Computed values

Bi₂Te₂Se₀.₄S₀.₆ [No. 166], random substitutional alloy by r2SCAN+rVV10 → mixing energy 1.9 meV/atom, interaction parameter Ω 0.039 eV per shared site, density 7.44 g/cm³, deviation from Vegard's law, (V − V_Vegard)/V_Vegard -0.2 %
Hf0.65Zr0.35Se3 [P21/m], random alloy by r2SCAN+rVV10 → mixing energy 0.0 meV/atom, interaction parameter Ω 0.001 eV per shared site, density 6.72 g/cm³, deviation from Vegard's law, (V − V_Vegard)/V_Vegard 0.1 %
W₁.₂₅V₃.₇₅Si₃ [No. 140], random substitutional alloy by r2SCAN → mixing energy -29.5 meV/atom, interaction parameter Ω -0.251 eV per shared site, density 7.94 g/cm³, deviation from Vegard's law, (V − V_Vegard)/V_Vegard 0.2 %
In₀.₉₃₃B₀.₀₆₇As [No. 216], random substitutional alloy by r2SCAN+rVV10 → mixing energy 47.9 meV/atom, interaction parameter Ω 1.538 eV per shared site, density 5.65 g/cm³, deviation from Vegard's law, (V − V_Vegard)/V_Vegard -0.2 %
Co₂Fe₀.₂₅Zr₀.₇₅Al [No. 225], random substitutional alloy by r2SCAN → mixing energy 49.8 meV/atom, interaction parameter Ω 1.063 eV per shared site, net magnetic spin moment μ_spin 0.50 μB per atom, density 7.14 g/cm³, deviation from Vegard's law, (V − V_Vegard)/V_Vegard -0.9 %
GdTi₀.₇₅Fe₀.₂₅O₃ [No. 62], random substitutional alloy by r2SCAN+U → mixing energy -30.1 meV/atom, interaction parameter Ω -0.803 eV per shared site, net magnetic spin moment μ_spin 1.10 μB per atom, density 7.15 g/cm³, deviation from Vegard's law, (V − V_Vegard)/V_Vegard 0.5 %
Ru0.233Fe0.767Si [Pm-3m], random alloy by r2SCAN → mixing energy 38.6 meV/atom, interaction parameter Ω 0.432 eV per shared site, density 7.30 g/cm³, deviation from Vegard's law, (V − V_Vegard)/V_Vegard 1.1 %
Y₁.₅Sc₀.₅O₃ [No. 206], random substitutional alloy by r2SCAN → mixing energy 23.7 meV/atom, interaction parameter Ω 0.316 eV per shared site, density 4.79 g/cm³, deviation from Vegard's law, (V − V_Vegard)/V_Vegard 0.1 %
ZnSnSb₀.₇₅P₁.₂₅ [No. 122], random substitutional alloy by r2SCAN+rVV10 → mixing energy 40.1 meV/atom, interaction parameter Ω 0.342 eV per shared site, density 5.15 g/cm³, deviation from Vegard's law, (V − V_Vegard)/V_Vegard -0.2 %
Fe0.25Y0.75Pd3 [Pm-3m], random alloy by r2SCAN → mixing energy 25.8 meV/atom, interaction parameter Ω 0.551 eV per shared site, net magnetic spin moment μ_spin 0.26 μB per atom, density 10.06 g/cm³, deviation from Vegard's law, (V − V_Vegard)/V_Vegard 0.3 %
Cr₁.₅V₁.₅Ge [No. 223], random substitutional alloy by r2SCAN → mixing energy -28.7 meV/atom, interaction parameter Ω -0.153 eV per shared site, net magnetic spin moment μ_spin 0.00 μB per atom, density 7.45 g/cm³, deviation from Vegard's law, (V − V_Vegard)/V_Vegard -2.9 %
GeSe₁.₂₅S₀.₇₅ [No. 43], random substitutional alloy by r2SCAN+rVV10 → mixing energy 3.1 meV/atom, interaction parameter Ω 0.020 eV per shared site, density 3.90 g/cm³, deviation from Vegard's law, (V − V_Vegard)/V_Vegard 0.2 %